Calculated properties

PBE run on ordered AlP0.2As0.8 [R3m, rhombohedral], under biaxial strain of +2% in the (0001) plane finished: E(ε) − E(0) = 8.628 meV/atom, average in-plane normal stress (+ tensile, − compressive) = 2.954 GPa
CHGNet 0.3.0 (machine-learned potential) run on BaMnSb2 [I4/mmm, tetragonal], under biaxial strain of +1.2% in the (100) plane finished: E(ε) − E(0) = 1.020 meV/atom, average in-plane normal stress (+ tensile, − compressive) = 0.419 GPa
SevenNet-l3i5 (machine-learned potential) run on MnCoAgSn [F-43m, cubic], -1.6% strain applied along the [111] axis finished: E(ε) − E(0) = 1.261 meV/atom, longitudinal stress in uniaxial tension (+) or compression (−) = -1.591 GPa
vdW-DF-C09 run on BaPbSn2O6 [Amm2, orthorhombic], under biaxial strain of +1.6% in the (001) plane finished: E(ε) − E(0) = 6.090 meV/atom, average in-plane normal stress (+ tensile, − compressive) = 4.133 GPa
LDA run on CeYCo4Si4 [C2/m, monoclinic], under biaxial strain of +1% in the (001) plane finished: E(ε) − E(0) = 2.465 meV/atom, average in-plane normal stress (+ tensile, − compressive) = 2.933 GPa
PET-MAD-S 1.6 (machine-learned potential) run on CsCl-type MgPd [Pm-3m], +2% uniaxial strain along [001] finished: E(ε) − E(0) = 0.424 meV/atom, longitudinal stress in uniaxial tension (+) or compression (−) = 0.462 GPa
SevenNet-0 (machine-learned potential) run on BO2N, nanosheet, uniaxial strain εyy = +0.5%, y in-plane and ⊥ shortest lattice vector finished: E(ε) − E(0) = 0.143 meV/atom, uniaxial stress as force per unit width (positive for tension) = 0.529 N/m
revPBE run on K2Ag2SeTe [P4mm, tetragonal], +2.4% strain applied along the [001] axis finished: E(ε) − E(0) = 0.929 meV/atom, longitudinal stress in uniaxial tension (+) or compression (−) = 0.481 GPa
MACE-MPA-0 (machine-learned potential) run on TiPt2NiSi4 [Pm, monoclinic], +2.25% strain applied along the [010] axis finished: E(ε) − E(0) = 1.499 meV/atom, longitudinal stress in uniaxial tension (+) or compression (−) = 1.440 GPa
PBEsol run on WS2, nanosheet, under an in-plane biaxial strain of +3% finished: E(ε) − E(0) = 25.02 meV/atom, average in-plane stress (tensile positive) = 4.101 N/m
SevenNet-l3i5 (machine-learned potential) run on Al2S3 [R-3c], +3% biaxial strain in the (0001) plane, other dimensions held finished: E(ε) − E(0) = 21.56 meV/atom, average in-plane normal stress (+ tensile, − compressive) = 6.114 GPa
PW91 run on Mg2OsH6 [Fm-3m, cubic], under biaxial strain of -1% in the (111) plane finished: E(ε) − E(0) = 1.190 meV/atom, average in-plane normal stress (+ tensile, − compressive) = -1.781 GPa
PBEsol run on AlBN2 [P3m1], -2.4% biaxial strain in the (0001) plane, other dimensions held finished: E(ε) − E(0) = 18.83 meV/atom, average in-plane normal stress (+ tensile, − compressive) = -15.97 GPa
SevenNet-0 (machine-learned potential) run on HfZr3O8 [Amm2], -1% biaxial strain in the (001) plane finished: E(ε) − E(0) = 3.734 meV/atom, average in-plane normal stress (+ tensile, − compressive) = -5.153 GPa
PBEsol run on Hf2TiSiO8 [I-4m2, tetragonal], -2.4% strain applied along the [110] axis finished: E(ε) − E(0) = 3.040 meV/atom, longitudinal stress in uniaxial tension (+) or compression (−) = -3.531 GPa
r2SCAN+rVV10 run on SiC [P-6m2, hexagonal], under biaxial strain of +2.4% in the (0001) plane finished: E(ε) − E(0) = 33.79 meV/atom, average in-plane normal stress (+ tensile, − compressive) = 15.30 GPa
PBEsol run on Nb2O5 [Cmmm, orthorhombic], -1% strain applied along the [001] axis finished: E(ε) − E(0) = 2.682 meV/atom, longitudinal stress in uniaxial tension (+) or compression (−) = -6.160 GPa
PET-OMAD-S (machine-learned potential) run on Ge3Si8C [Cm, monoclinic], -4.5% strain applied along the [100] axis finished: E(ε) − E(0) = 10.60 meV/atom, longitudinal stress in uniaxial tension (+) or compression (−) = -3.689 GPa
PBEsol run on Ge3Si11 [Imm2, orthorhombic], +3% strain applied along the [100] axis finished: E(ε) − E(0) = 8.329 meV/atom, longitudinal stress in uniaxial tension (+) or compression (−) = 4.292 GPa
rigid-ion Morse (force field) run on gahnite (ZnAl2O4), under biaxial strain of +3% in the (001) plane, other dimensions fixed finished: E(ε) − E(0) = 23.36 meV/atom, average in-plane normal stress (+ tensile, − compressive) = 12.43 GPa
GFN1-xTB (tight binding) run on ZrV5CN5 [P3m1, trigonal], under biaxial strain of +2% in the (0001) plane, other dimensions fixed (remark: doubtful: it relaxed to a cell whose proportions differ from the given one's by over 8%) finished: E(ε) − E(0) = 13.30 meV/atom, average in-plane normal stress (+ tensile, − compressive) = 9.141 GPa
PBEsol run on stannite Cu2ZnSnSe4, under biaxial strain of -1.6% in the (001) plane finished: E(ε) − E(0) = 2.770 meV/atom, average in-plane normal stress (+ tensile, − compressive) = -1.188 GPa
GFN1-xTB (tight binding) run on β-GaN, under biaxial strain of +2% in the (110) plane finished: E(ε) − E(0) = 6.244 meV/atom, average in-plane normal stress (+ tensile, − compressive) = 3.753 GPa
CHGNet 0.3.0 (machine-learned potential) run on BaSrTi2O6 [Fm-3m, cubic], under biaxial strain of -3% in the (111) plane, other dimensions fixed finished: E(ε) − E(0) = 29.95 meV/atom, average in-plane normal stress (+ tensile, − compressive) = -13.68 GPa